[HSE06 on r2SCAN geometries] amorphous In-Zn oxide (In:Zn = 1:3), Zn atom (bonded to 4 O and 1 H; to 4 O without the defect; 1.83 Å from the defect) at interstitial H (charge -1; as H on metal; nearest metals Zn at 1.6 Å, Zn at 1.8 Å, Zn at 1.8 Å, Zn at 2.5 Å and Zn at 3.3 Å) (remark: such values missed their lab check; a learned potential made the glass; usually not the lowest form at this charge): quadrupole coupling C_Q of ⁶⁷Zn = 10.5 MHz
[r²SCAN] low-density amorphous InGaZnO4 (5.53 g/cm³), Zn atom (bonded to 4 O; 2.81 Å from the defect) at interstitial H (charge +1; as a hydroxyl; nearest metals Zn at 2.3 Å, Ga at 2.4 Å, Zn at 2.8 Å, Zn at 2.9 Å and Zn at 3.1 Å) (remark: such values missed their lab check; a learned potential made the glass): quadrupole coupling C_Q of ⁶⁷Zn = 13.9 MHz, field-gradient asymmetry η = 0.47
[LAK on r2SCAN geometries] amorphous Ga-Zn oxide (Ga:Zn = 1:5), Zn atom (bonded to 3 O; to 4 O without the defect; 2.63 Å from the defect) at an O vacancy holding one H (charge +1; as H on metal; the missing O was bonded to 1 Ga and 2 Zn; nearest metals Ga at 1.9 Å, Zn at 2.0 Å, Zn at 2.6 Å, Zn at 2.8 Å and Zn at 2.9 Å) (remark: such values missed their lab check; a learned potential made the glass; includes a lasting rearrangement of the glass): quadrupole coupling C_Q of ⁶⁷Zn = 52.6 MHz
[r2SCAN with semicore states] a-InGaZnO (In:Ga:Zn = 1:1:2), Zn atom (bonded to 5 O at 1.98 to 2.31 Å), melt-quench model no. 3, without defects (remark: such values missed their lab check; a learned potential made the glass): quadrupole coupling C_Q of ⁶⁷Zn = -14.4 MHz
[LAK on r2SCAN geometries] amorphous In-Zn oxide (In:Zn = 1:2), Zn atom (bonded to 4 O; 3.50 Å from the defect) at an O vacancy holding one H (charge +1; as H on metal; the missing O was bonded to 4 In; nearest metals In at 1.9 Å, In at 2.2 Å, In at 2.5 Å, Zn at 2.9 Å and In at 2.9 Å) (remark: such values missed their lab check; a learned potential made the glass): quadrupole coupling C_Q of ⁶⁷Zn = -15.2 MHz
[r²SCAN] a-InGaZnO (In:Ga:Zn = 1:1:4), Zn atom (bonded to 4 O; 3.57 Å from the defect) at interstitial H (charge -1; as H on metal; nearest metals Zn at 1.6 Å, Zn at 2.0 Å, Zn at 2.5 Å, Zn at 2.7 Å and Zn at 3.1 Å) (remark: such values missed their lab check; a learned potential made the glass; usually not the lowest form at this charge): quadrupole coupling C_Q of ⁶⁷Zn = 20.9 MHz, field-gradient asymmetry η = 0.89
[LAK on r2SCAN geometries] a-InGaZnO (In:Ga:Zn = 1:3:2), Zn atom (bonded to 4 O; 3.48 Å from the defect) at an O vacancy (charge 0; the missing O was bonded to 3 In and 1 Ga; nearest metals Ga at 1.7 Å, In at 2.2 Å, In at 2.5 Å, In at 2.6 Å and Zn at 3.1 Å) (remark: such values missed their lab check; a learned potential made the glass): quadrupole coupling C_Q of ⁶⁷Zn = 28.1 MHz
[LAK on r2SCAN geometries] a-InGaZnO (In:Ga:Zn = 4:2:3), Zn atom (neighbours O at 1.85, 1.90 and 2.04 Å; nearest metal Ga at 3.15 Å; 1.81 Å from the defect) at an O vacancy (charge +2; the missing O was bonded to 2 In, 1 Ga and 1 Zn; nearest metals Zn at 1.8 Å, Ga at 2.5 Å, In at 2.6 Å, In at 2.7 Å and Zn at 3.5 Å) (remark: such values missed their lab check; a learned potential made the glass; the structure isn't a minimum in HSE06): quadrupole coupling C_Q of ⁶⁷Zn = 49.5 MHz, field-gradient asymmetry η = 0.74
[LAK on r2SCAN geometries] amorphous In-Ga-Zn oxide (In:Ga:Zn = 1:3:6), Zn atom (neighbours O at 1.83, 1.85 and 1.91 Å; nearest metal Zn at 3.07 Å; 2.56 Å from the defect) at an O vacancy (charge +2; the missing O was bonded to 1 Ga and 3 Zn; nearest metals Zn at 2.2 Å, Ga at 2.5 Å, Zn at 2.6 Å, Zn at 2.7 Å and Zn at 3.4 Å) (remark: such values missed their lab check; a learned potential made the glass): quadrupole coupling C_Q of ⁶⁷Zn = 58.3 MHz, field-gradient asymmetry η = 0.35
[LAK on r2SCAN geometries] a-InGaZnO (In:Ga:Zn = 2:1:2), Zn atom (bonded to 4 O at 1.93 to 2.00 Å), melt-quench model no. 2, without defects (remark: such values missed their lab check; a learned potential made the glass): quadrupole coupling C_Q of ⁶⁷Zn = -8.4 MHz
[r²SCAN] amorphous ternary oxide containing gallium and zinc in a mole ratio of 1 to 2, Zn atom (neighbours O at 1.88, 1.89 and 1.93 Å; nearest metal Ga at 2.91 Å; 2.44 Å from the defect) at interstitial H (charge +1; as a hydroxyl; nearest metals Ga at 2.4 Å, Zn at 2.4 Å, Zn at 2.4 Å, Zn at 2.7 Å and Zn at 2.9 Å) (remark: such values missed their lab check; a learned potential made the glass; includes a lasting rearrangement of the glass): quadrupole coupling C_Q of ⁶⁷Zn = 50.1 MHz, field-gradient asymmetry η = 0.37
[LAK on r2SCAN geometries] a-InGaZnO (In:Ga:Zn = 2:1:1), Zn atom (bonded to 4 O; 3.35 Å from the defect) at an O vacancy holding one H (charge +1; as H on metal; the missing O was bonded to 1 Ga and 2 Zn; nearest metals Ga at 1.9 Å, Zn at 2.0 Å, Zn at 2.8 Å, Zn at 3.0 Å and Zn at 3.3 Å) (remark: such values missed their lab check; a learned potential made the glass): quadrupole coupling C_Q of ⁶⁷Zn = -11.3 MHz
[LAK on r2SCAN geometries] amorphous ternary oxide containing indium and zinc in a mole ratio of 1 to 5, Zn atom (bonded to 4 O; 3.49 Å from the defect) at an O vacancy holding two H (charge +2; as one H on metal and a hydroxyl; the missing O was bonded to 1 In and 3 Zn; nearest metals Zn at 1.9 Å, Zn at 2.2 Å, In at 2.3 Å, Zn at 2.8 Å and Zn at 3.1 Å) (remark: such values missed their lab check; a learned potential made the glass): quadrupole coupling C_Q of ⁶⁷Zn = 13.9 MHz
[LAK on r2SCAN geometries] amorphous In-Ga-Zn oxide (In:Ga:Zn = 1:2:1), Zn atom (bonded to 5 O at 1.97 to 2.33 Å), defect-free, quenched sample 3 (remark: such values missed their lab check; a learned potential made the glass): quadrupole coupling C_Q of ⁶⁷Zn = 23.7 MHz
[r2SCAN with semicore states] amorphous In-Ga-Zn oxide (In:Ga:Zn = 5:1:3), Zn atom (bonded to 4 O at 1.91 to 1.99 Å), defect-free, quenched sample 1 (remark: such values missed their lab check; a learned potential made the glass): quadrupole coupling C_Q of ⁶⁷Zn = -14.4 MHz
[r²SCAN] amorphous ternary oxide containing gallium and zinc in a mole ratio of 1 to 1, Zn atom (neighbours O at 1.81, 1.90 and 1.90 Å; nearest metal Zn at 2.92 Å; 2.35 Å from the defect) at an O vacancy (charge +2; the missing O was bonded to 1 Ga and 3 Zn; nearest metals Zn at 2.0 Å, Zn at 2.3 Å, Zn at 2.5 Å, Ga at 3.2 Å and Ga at 3.2 Å) (remark: such values missed their lab check; a learned potential made the glass; includes a lasting rearrangement of the glass): quadrupole coupling C_Q of ⁶⁷Zn = 55.3 MHz, field-gradient asymmetry η = 0.47
[HSE06 on r2SCAN geometries] amorphous In-Ga-Zn oxide (In:Ga:Zn = 5:1:6), Zn atom (neighbours O at 1.88, 1.94 and 2.11 Å; H at 1.62 Å; nearest metal Zn at 2.72 Å; 1.62 Å from the defect) at interstitial H (charge -1; as H on metal; nearest metals Zn at 1.6 Å, In at 2.0 Å, Zn at 3.0 Å, Ga at 3.1 Å and Zn at 3.2 Å) (remark: such values missed their lab check; a learned potential made the glass; usually not the lowest form at this charge): quadrupole coupling C_Q of ⁶⁷Zn = 30.1 MHz, field-gradient asymmetry η = 0.54